Simulation summary

PBEsol ΔSCF on r2SCAN geometries run on BN (boron nitride) in F-43m, no. 216, C_B–V_B complex, charge -2, atom: N with 1 C at 1.39 Å and 2 B at 1.51 Å, 1.4 Å from the defect (remark: such values missed their lab check) finished: binding-energy shift of the N 1s photoemission peak from its position in the defect-free material = -2.12 eV
DFT-HSE06 run on substitutional chlorine impurity (Cl_O) in amorphous In-Ga-Zn-O of composition In:Ga:Zn = 1:4:1, O site, first coordination shell in the undefected structure: 3 Ga at 1.88, 1.89, 2.00 Å (remark: a learned potential made the glass; not checked against measurements; one site in one model; may include the glass's own relaxation; the ion has left its site, so it's more like an interstitial near a neutral vacancy; includes a lasting rearrangement of the glass) finished: transition level (-/+) below E_c = -0.21 eV